| Formula | Case | Theory | Remark | In 3d5/2 core-level binding energy (CLBE, from the surface's pre-adsorption vacuum level, aligned to one measured peak) [eV] |
|---|---|---|---|---|
| In2O3(111) (bixbyite, clean surface) | surface In atom (bonded to 5 O, and to F of the adsorbate; 1.0 Å below the adsorbate-free surface's top heavy atom; one of 2 alike) beside intact adsorbed MoF6, areal coverage of 0.56 per square nanometer | PBEsol ΔSCF on r2SCAN+rVV10 geometries | its lab check passed, but had no case like this; partly dissociated, with a bond stretched by over 18%; its calibration, in a metal, may not carry over; at best metastable, as a reacted form is lower; a bond of the surface opens | 449.42 |
| pristine InP(110) | surface In atom (bonded to 3 P, and to N of the adsorbate; 0.3 Å below the adsorbate-free surface's top heavy atom) beside intact adsorbed SiMe3(NHSiMe3), areal coverage of 0.68 per square nanometer | PBEsol ΔSCF on r2SCAN+rVV10 geometries | its lab check passed, but had no case like this; its calibration, in a metal, may not carry over | 449.23 |